With RPBE on r2SCAN geometries, we obtain for dissolved Be in HfB2 [P6/mmm] (rich limits set by the pure elements or spontaneous vacancies, ignoring other compounds) (remark: the same calculation in r2SCAN missed its lab check; may not be converged with the cell's size; this route is in doubt) an activation energy for Hf-vacancy-mediated diffusion at equilibrium under Hf-rich conditions, referenced to the most stable site of 13.61 eV and a B-rich equilibrium activation enthalpy of diffusion via V_Hf, with its most stable site as the zero of energy of 6.28 eV.
With r²SCAN, we obtain for Nb dissolved in HfN [#225] (rich limits from the elemental reference phases or the onset of spontaneous vacancy formation, neglecting secondary compound phases) (remark: this method missed its lab check) an activation energy for Hf-vacancy-mediated diffusion at equilibrium under Hf-rich conditions, referenced to the most stable site of 5.42 eV and a N-rich equilibrium activation enthalpy of diffusion via V_Hf, with its most stable site as the zero of energy of 4.53 eV.